Crystal & Space group & Functional & Remark & Result & experimental value \\
\hline
Cu2CdSiO4 & I-42m & HSE06 & - & computed min. direct gap 0.54 eV & - \\
Be4Si3BC3N & P6_3mc & HSE06 & - & computed min. direct gap 3.88 eV & - \\
ZnBeTe2 & Pna21 & HSE06 & - & computed min. direct gap 2.78 eV; computed electronic band gap E_g with SOC included 2.46 eV & - \\
Nb2VO6 & P42/mnm & r²SCAN & - & computed min. direct gap 0.16 eV & - \\
SrPtO3 & Pnma & HSE06 & - & computed min. direct gap 1.73 eV; computed electronic band gap E_g with SOC included 1.58 eV & - \\
ordered Ge0.25Si0.75C & P6_3mc & r²SCAN+rVV10 & - & computed min. direct gap 2.54 eV & - \\
Na3V5O14 & P31m & HSE06 & - & computed min. direct gap 3.70 eV & - \\
Y2MoO6 & C2 & r²SCAN+U & - & computed min. direct gap 2.88 eV & - \\
LuAP & R3c & r²SCAN & - & computed min. direct gap 6.07 eV & - \\
neodymium zirconate & Fd-3m & HSE06 & 4f levels left out & computed min. direct gap 5.17 eV & - \\
CuMg2AlSe4 & Pmn2_1 & HSE06 & - & computed min. direct gap 2.83 eV; computed electronic band gap E_g with SOC included 2.77 eV & - \\
CuAu-ordered In0.5Ga0.5Sb & - & HSE06 & - & computed min. direct gap 0.39 eV; computed electronic band gap E_g with SOC included 0.13 eV & In0.5Ga0.5Sb (alloy, F-43m): band gap 0.43 eV, band gap 0.34 eV \\